Relaxed structures from a DFT study of V on Si's site at the C core of the 30° Shockley partial in SiC (F-43m)

They can include metastable forms and reference structures, such as a clean host or a free molecule. Learned potentials proposed many of the starting structures, and made any amorphous part.

The defect in the dipole's cell (C288Si287V, net moment 1 μB), relaxed in r2SCAN:
576
Lattice="16.4965 -15.1155 0.7512 15.6266 15.1155 -0.6638 0 0 12.3218" pbc="T T T"
C 9.607 7.229 -0.273
Si 20.334 5.338 -0.164
C 20.306 7.209 -0.167
Si 22.073 7.843 -0.218
Si 11.403 7.853 -0.188
C 11.422 9.748 -0.167
C 16.853 2.195 -0.054
Si 13.274 2.827 -0.092
Si 18.616 2.827 -0.079
C 13.223 4.712 -0.142
C 18.567 4.708 -0.122
Si 15.003 5.337 -0.121
C 14.984 7.223 -0.131
Si 16.763 7.849 -0.126
C 16.766 9.735 -0.101
Si 13.217 10.37 -0.106
Si 18.542 10.36 -0.117
C 18.568 12.246 -0.069
Si 11.675 0.306 0.038
Si 16.937 0.311 0.03
C 13.267 12.262 -0.036
Si 15.066 12.898 -0.017
C 9.985 -0.354 0.11
Si 10.014 -2.242 0.223
Si 20.634 -2.188 0.179
C 22.52 -5.333 0.318
V 8.24 -4.864 0.344
C 8.303 -2.961 0.343
C 24.322 -2.76 0.334
Si 24.315 -4.681 0.388
C 6.364 -5.424 0.487
Si 4.705 -2.236 0.549
Si 26.15 -2.174 0.653
C 4.736 -0.339 0.658
Si 3.048 0.318 0.745
C 31.683 -0.322 0.845
Si 29.929 0.318 0.897
C 3.237 2.209 0.914
C 26.304 -0.285 0.955
Si 5.058 2.819 0.974
Si 26.524 2.895 1.137
C 5.098 4.713 1.058
C 26.545 4.767 1.169
Si 6.904 5.319 1.189
Si 8.708 7.872 1.241
C 7.372 -0.512 1.251
C 8.784 2.142 1.315
C 24.752 2.348 1.258
C 10.524 4.701 1.328
Si 22.993 5.385 1.291
C 22.979 7.251 1.302
Si 10.565 2.809 1.383
Si 21.271 2.844 1.403
C 15.901 4.709 1.428
C 21.234 4.726 1.368
Si 12.313 5.334 1.381
Si 17.675 5.337 1.418
C 12.302 7.225 1.366
C 17.651 7.22 1.411
Si 19.424 7.847 1.385
Si 14.09 7.851 1.407
C 14.102 9.741 1.434
C 19.405 9.728 1.416
C 23.089 -0.309 1.492
C 14.181 2.195 1.472
C 19.516 2.204 1.466
Si 15.952 2.825 1.474
Si 15.888 10.368 1.451
C 15.932 12.259 1.511
Si 17.718 12.894 1.499
C 12.528 -0.323 1.617
C 17.846 -0.318 1.583
Si 9.004 0.265 1.567
Si 14.282 0.31 1.582
Si 19.601 0.319 1.551
Si 24.728 0.529 1.593
C 14.402 -12.902 1.692
Si 16.185 -12.272 1.672
C 16.231 -10.381 1.73
Si 18.018 -9.755 1.742
C 14.448 -5.346 1.75
Si 16.222 -4.719 1.737
C 16.175 -2.834 1.687
Si 12.616 -2.208 1.706
Si 17.944 -2.203 1.683
Si 12.69 -9.735 1.778
C 12.69 -7.855 1.795
C 18.032 -7.864 1.764
Si 14.465 -7.23 1.764
Si 19.82 -7.238 1.799
C 19.812 -5.347 1.78
Si 10.889 -4.728 1.812
Si 21.599 -4.712 1.829
C 10.863 -2.849 1.78
C 21.558 -2.823 1.764
Si 7.357 -2.32 1.842
Si 23.335 -2.158 1.786
C 23.415 -7.886 1.918
Si 9.134 -7.253 1.904
C 9.139 -5.391 1.982
C 25.22 -5.331 1.964
Si 5.545 -4.765 2.03
C 5.584 -2.894 2.04
Si 27.025 -4.727 2.113
Si 5.798 0.269 2.114
C 27.066 -2.833 2.189
Si 28.883 -2.216 2.264
C 2.189 -0.327 2.278
Si 0.442 0.315 2.328
C 29.031 -0.322 2.416
Si 27.298 0.324 2.504
C 5.99 2.151 2.504
C 27.379 2.225 2.646
Si 25.661 5.381 2.735
Si 7.817 2.743 2.779
Si 23.891 2.946 2.828
C 7.813 4.663 2.765
C 23.876 4.798 2.819
Si 9.606 5.32 2.841
C 9.607 7.228 2.808
C 22.164 2.224 2.943
C 13.218 4.706 2.939
Si 20.341 5.349 2.915
C 20.32 7.23 2.912
Si 11.402 7.854 2.892
Si 22.09 7.869 2.857
C 11.419 9.751 2.914
Si 22.224 0.332 3.042
C 11.482 2.183 2.966
C 16.856 2.197 3.025
Si 13.266 2.819 2.991
Si 18.619 2.831 3.001
C 18.573 4.715 2.957
Si 15 5.335 2.96
C 14.983 7.222 2.95
Si 16.764 7.851 2.956
C 16.766 9.739 2.983
Si 13.214 10.371 2.976
Si 18.544 10.366 2.968
C 13.258 12.263 3.048
C 18.596 12.258 3.011
C 15.193 -0.32 3.127
C 20.487 -0.31 3.119
Si 11.585 0.302 3.131
Si 16.946 0.312 3.109
Si 15.056 12.897 3.066
C 17.06 -12.904 3.201
Si 18.856 -12.275 3.212
C 13.515 -2.84 3.244
C 18.856 -2.832 3.248
Si 15.275 -2.205 3.215
C 9.791 -0.344 3.213
Si 13.529 -12.265 3.252
C 13.567 -10.375 3.302
C 18.905 -10.384 3.283
Si 20.702 -9.763 3.338
Si 15.347 -9.749 3.28
C 15.355 -7.861 3.3
Si 11.802 -7.235 3.348
Si 17.137 -7.234 3.3
C 11.789 -5.357 3.338
C 17.122 -5.347 3.286
Si 13.556 -4.723 3.291
Si 18.903 -4.719 3.303
Si 9.944 -2.219 3.311
Si 20.63 -2.194 3.264
C 10.033 -7.874 3.416
C 20.722 -7.866 3.354
Si 22.517 -7.239 3.43
C 22.522 -5.33 3.397
C 24.332 -2.75 3.411
C 6.446 -5.372 3.545
Si 8.208 -4.729 3.474
Si 24.318 -4.678 3.467
C 8.177 -2.814 3.455
Si 4.763 -2.242 3.627
Si 26.18 -2.185 3.731
C 4.946 -0.349 3.715
Si 3.145 0.303 3.807
C 31.655 -0.322 3.931
C 26.421 -0.318 4.047
Si 29.907 0.318 3.988
Si 24.775 0.527 3.958
C 3.26 2.198 3.987
Si 5.073 2.809 4.047
C 5.104 4.708 4.13
Si 26.539 2.9 4.223
C 24.782 2.341 4.344
C 26.552 4.768 4.253
Si 6.906 5.318 4.265
Si 8.707 7.873 4.321
C 8.751 2.127 4.415
C 10.517 4.692 4.411
C 21.233 4.73 4.447
Si 22.992 5.391 4.376
C 12.3 7.221 4.446
C 22.981 7.258 4.379
C 14.183 2.194 4.55
C 19.512 2.205 4.547
Si 10.552 2.796 4.471
Si 21.268 2.847 4.486
C 15.903 4.71 4.508
Si 12.309 5.329 4.462
Si 17.677 5.338 4.498
C 17.654 7.222 4.49
Si 14.089 7.849 4.487
Si 19.428 7.849 4.464
C 14.101 9.74 4.514
C 19.421 9.729 4.49
Si 15.886 10.368 4.531
C 23.198 -0.273 4.597
Si 14.284 0.308 4.643
Si 19.59 0.32 4.641
Si 15.953 2.825 4.552
C 15.933 12.259 4.586
Si 17.72 12.896 4.571
C 12.533 -0.328 4.665
C 17.838 -0.318 4.668
C 14.395 -12.902 4.774
Si 16.18 -12.27 4.752
C 16.229 -10.38 4.811
Si 18.016 -9.751 4.822
C 18.033 -7.861 4.844
Si 14.467 -7.23 4.845
C 14.45 -5.347 4.832
Si 16.223 -4.719 4.818
C 10.856 -2.858 4.832
C 16.174 -2.834 4.77
C 21.575 -2.809 4.843
Si 12.61 -2.213 4.771
Si 17.942 -2.203 4.766
Si 8.928 0.262 4.82
Si 12.694 -9.734 4.861
C 12.693 -7.854 4.878
Si 19.822 -7.235 4.88
C 19.817 -5.342 4.86
Si 10.887 -4.739 4.879
Si 21.605 -4.704 4.909
Si 23.364 -2.14 4.873
C 23.416 -7.887 4.997
Si 9.135 -7.25 4.96
C 9.122 -5.383 4.965
C 25.218 -5.33 5.045
Si 5.565 -4.768 5.109
Si 7.333 -2.292 5.102
Si 27.023 -4.727 5.198
C 5.573 -2.9 5.152
C 27.06 -2.834 5.282
C 2.201 -0.323 5.322
Si 28.877 -2.21 5.352
Si 0.449 0.316 5.384
Si 5.719 0.292 5.367
C 29.006 -0.315 5.519
Si 27.251 0.336 5.605
C 5.955 2.179 5.603
C 7.339 -0.486 5.681
C 27.379 2.229 5.733
C 7.807 4.672 5.848
Si 25.657 5.387 5.812
Si 7.797 2.759 5.87
Si 23.896 2.907 5.896
C 23.881 4.78 5.892
Si 9.604 5.322 5.922
C 9.607 7.229 5.888
Si 22.09 7.861 5.936
C 11.5 2.185 6.044
C 22.161 2.227 6.018
C 13.222 4.71 6.019
C 18.572 4.714 6.038
Si 15.003 5.337 6.04
Si 20.34 5.347 5.996
C 14.985 7.223 6.03
C 20.32 7.226 5.992
Si 11.403 7.853 5.973
Si 16.765 7.85 6.035
C 11.421 9.748 5.994
Si 18.544 10.362 6.043
Si 22.259 0.344 6.104
C 16.854 2.197 6.106
Si 13.273 2.825 6.069
Si 18.618 2.831 6.082
C 16.767 9.737 6.061
Si 13.216 10.37 6.056
C 18.566 12.248 6.092
C 13.267 12.262 6.125
Si 15.066 12.898 6.145
C 15.176 -0.319 6.21
C 20.504 -0.303 6.183
Si 11.668 0.3 6.2
Si 16.937 0.311 6.191
C 17.063 -12.904 6.275
Si 13.528 -12.266 6.337
Si 18.86 -12.276 6.287
C 13.503 -2.836 6.323
C 18.86 -2.83 6.327
Si 15.267 -2.204 6.295
Si 20.635 -2.187 6.34
C 9.974 -0.362 6.273
C 13.569 -10.376 6.384
C 18.907 -10.384 6.357
Si 20.704 -9.767 6.414
Si 15.348 -9.749 6.361
C 15.358 -7.861 6.38
C 20.722 -7.869 6.433
Si 11.799 -7.231 6.428
Si 17.138 -7.234 6.381
C 11.78 -5.351 6.416
C 17.126 -5.346 6.365
Si 13.551 -4.72 6.37
Si 18.906 -4.718 6.382
Si 9.988 -2.252 6.386
C 10.025 -7.854 6.49
Si 22.516 -7.242 6.51
C 22.52 -5.333 6.478
Si 8.25 -4.814 6.523
Si 24.315 -4.681 6.549
C 8.271 -2.992 6.517
C 24.322 -2.76 6.495
C 6.459 -5.39 6.619
Si 4.703 -2.233 6.71
Si 26.149 -2.173 6.814
C 4.734 -0.336 6.819
Si 3.047 0.319 6.906
C 31.683 -0.321 7.006
C 26.304 -0.285 7.117
Si 29.929 0.318 7.058
C 3.236 2.211 7.075
Si 5.058 2.821 7.135
C 5.098 4.714 7.218
Si 26.525 2.894 7.298
C 26.547 4.765 7.33
Si 6.904 5.319 7.35
C 7.368 -0.499 7.417
C 24.752 2.349 7.419
Si 22.995 5.39 7.45
Si 8.707 7.873 7.402
C 8.785 2.146 7.477
Si 10.566 2.81 7.544
C 10.524 4.702 7.489
C 21.236 4.73 7.528
Si 12.313 5.334 7.542
C 12.303 7.225 7.526
C 22.983 7.258 7.459
Si 19.431 7.851 7.543
C 14.181 2.196 7.633
C 19.517 2.206 7.627
Si 15.952 2.826 7.634
Si 21.272 2.847 7.563
C 15.903 4.711 7.588
Si 17.677 5.34 7.579
C 17.656 7.223 7.571
Si 14.09 7.851 7.567
C 14.102 9.742 7.595
C 19.427 9.731 7.564
Si 15.888 10.369 7.611
C 17.847 -0.317 7.744
C 23.089 -0.309 7.652
Si 9.002 0.27 7.729
Si 14.281 0.31 7.742
Si 19.602 0.321 7.712
C 15.931 12.26 7.672
Si 17.718 12.895 7.66
Si 16.185 -12.272 7.833
C 16.177 -2.833 7.846
Si 17.945 -2.202 7.843
C 12.526 -0.324 7.777
Si 24.728 0.53 7.754
C 14.402 -12.902 7.854
C 16.232 -10.381 7.891
Si 18.018 -9.754 7.903
Si 12.692 -9.736 7.939
C 18.033 -7.864 7.925
Si 14.468 -7.231 7.923
C 14.455 -5.347 7.906
C 19.813 -5.346 7.941
Si 16.226 -4.718 7.895
C 10.857 -2.852 7.936
C 21.558 -2.822 7.925
Si 12.612 -2.209 7.863
Si 23.335 -2.158 7.946
C 12.693 -7.856 7.955
Si 19.82 -7.238 7.96
C 9.127 -5.378 8.049
Si 10.892 -4.734 7.968
Si 21.599 -4.712 7.99
Si 7.357 -2.3 7.996
C 23.415 -7.886 8.079
Si 9.136 -7.245 8.054
C 25.219 -5.33 8.126
Si 5.572 -4.762 8.173
C 5.588 -2.89 8.199
Si 27.025 -4.726 8.274
C 27.066 -2.833 8.35
Si 5.797 0.275 8.275
Si 28.883 -2.215 8.425
C 2.189 -0.326 8.439
Si 0.442 0.316 8.489
C 29.031 -0.321 8.577
Si 27.297 0.325 8.666
C 5.989 2.154 8.665
C 27.379 2.226 8.808
Si 7.817 2.745 8.94
C 7.813 4.664 8.927
Si 25.662 5.386 8.892
Si 23.891 2.95 8.988
C 23.877 4.803 8.978
Si 9.606 5.321 9.001
C 9.607 7.228 8.969
Si 22.095 7.871 9.016
C 11.484 2.185 9.126
C 22.165 2.225 9.103
C 13.219 4.707 9.1
C 18.574 4.716 9.118
Si 15.002 5.336 9.121
Si 20.343 5.35 9.076
C 14.985 7.223 9.11
C 20.324 7.232 9.072
Si 11.402 7.855 9.053
Si 16.766 7.851 9.115
C 16.772 9.74 9.139
C 11.419 9.751 9.075
Si 13.214 10.372 9.137
Si 18.552 10.366 9.12
Si 22.225 0.333 9.203
C 16.858 2.199 9.185
Si 13.267 2.82 9.151
Si 18.62 2.832 9.162
C 13.259 12.264 9.209
C 18.598 12.258 9.17
Si 15.056 12.898 9.227
C 15.195 -0.319 9.287
C 20.488 -0.309 9.28
Si 11.587 0.304 9.292
Si 16.948 0.313 9.27
C 17.059 -12.904 9.362
Si 13.53 -12.265 9.414
Si 18.856 -12.275 9.374
C 18.905 -10.383 9.444
Si 15.347 -9.748 9.441
C 17.123 -5.346 9.447
Si 13.565 -4.721 9.445
C 13.518 -2.838 9.401
C 18.856 -2.832 9.409
Si 15.277 -2.204 9.374
Si 20.631 -2.194 9.425
C 9.793 -0.341 9.373
C 13.568 -10.375 9.464
Si 20.702 -9.763 9.499
C 15.356 -7.86 9.461
C 20.722 -7.865 9.515
Si 11.807 -7.232 9.506
Si 17.137 -7.234 9.461
C 11.807 -5.354 9.485
Si 18.904 -4.719 9.464
Si 9.948 -2.217 9.469
C 10.035 -7.866 9.566
Si 22.516 -7.239 9.592
C 22.522 -5.329 9.559
Si 8.221 -4.728 9.584
Si 24.318 -4.677 9.628
C 8.181 -2.813 9.601
C 24.331 -2.749 9.572
C 6.456 -5.37 9.7
Si 4.765 -2.243 9.785
Si 26.179 -2.185 9.892
C 4.946 -0.349 9.875
Si 3.146 0.303 9.968
C 31.655 -0.322 10.092
Si 29.907 0.318 10.149
Si 24.775 0.528 10.119
C 3.26 2.198 10.148
C 26.42 -0.317 10.209
Si 5.073 2.81 10.208
C 5.104 4.708 10.291
Si 26.538 2.904 10.384
C 26.551 4.773 10.412
Si 6.906 5.318 10.426
C 24.782 2.343 10.505
Si 22.993 5.394 10.537
C 22.983 7.264 10.542
Si 8.707 7.873 10.482
C 8.752 2.127 10.576
Si 10.553 2.797 10.631
Si 21.269 2.847 10.646
C 10.517 4.693 10.572
C 21.234 4.73 10.609
Si 12.31 5.33 10.623
C 12.301 7.222 10.606
Si 14.09 7.85 10.647
Si 19.427 7.846 10.625
C 19.417 9.726 10.644
C 14.184 2.197 10.71
C 19.513 2.205 10.707
Si 15.954 2.826 10.713
C 15.903 4.71 10.668
Si 17.676 5.338 10.659
C 17.653 7.221 10.651
C 14.103 9.74 10.673
Si 15.889 10.368 10.689
C 15.934 12.259 10.746
Si 17.721 12.895 10.731
C 12.538 -0.324 10.825
C 17.839 -0.318 10.828
C 23.198 -0.272 10.758
Si 14.288 0.311 10.803
Si 19.591 0.32 10.802
C 14.395 -12.901 10.935
Si 16.18 -12.27 10.914
C 16.175 -2.833 10.93
Si 12.619 -2.208 10.928
Si 17.942 -2.202 10.926
C 16.229 -10.38 10.972
Si 18.016 -9.751 10.984
Si 12.694 -9.732 11.022
C 12.692 -7.851 11.039
C 18.032 -7.861 11.005
Si 14.467 -7.229 11.006
Si 19.821 -7.235 11.041
C 9.18 -5.38 11.021
C 14.45 -5.345 10.993
C 19.816 -5.341 11.022
Si 10.915 -4.731 11.023
Si 16.223 -4.718 10.98
C 10.869 -2.851 10.987
C 21.575 -2.809 11.005
Si 23.364 -2.14 11.034
Si 8.932 0.262 10.981
Si 9.141 -7.244 11.114
Si 21.605 -4.704 11.07
C 23.416 -7.886 11.158
C 25.218 -5.33 11.206
Si 7.336 -2.299 11.247
Si 5.563 -4.769 11.267
C 5.576 -2.902 11.313
Si 27.023 -4.727 11.359
C 27.06 -2.834 11.443
Si 28.877 -2.209 11.513
C 2.202 -0.324 11.483
Si 0.45 0.315 11.545
Si 5.72 0.29 11.527
C 29.006 -0.315 11.68
C 7.341 -0.49 11.839
Si 27.251 0.337 11.766
C 5.956 2.177 11.764
C 27.378 2.231 11.894
Si 7.797 2.758 12.031
C 7.807 4.672 12.008
Si 25.656 5.391 11.973
Si 23.896 2.908 12.057
C 23.88 4.78 12.054
Si 9.604 5.322 12.083
C 11.503 2.189 12.205
C 22.161 2.226 12.179
C 20.504 -0.304 12.344
Si 22.259 0.344 12.265
C 17.063 -12.904 12.436
Si 18.86 -12.276 12.448
C 15.177 -0.319 12.371
Si 13.528 -12.265 12.498
C 13.568 -10.375 12.545
C 18.907 -10.385 12.519
Si 15.347 -9.748 12.522
C 15.356 -7.86 12.542
Si 17.137 -7.234 12.542
C 17.124 -5.346 12.527
Si 13.551 -4.718 12.533
Si 18.905 -4.718 12.544
C 13.505 -2.834 12.485
C 18.859 -2.83 12.488
Si 15.269 -2.204 12.456
Si 20.704 -9.768 12.575
C 20.722 -7.869 12.594
Si 11.798 -7.226 12.59
C 11.778 -5.346 12.578
C 10.022 -7.846 12.652
Si 22.516 -7.242 12.671
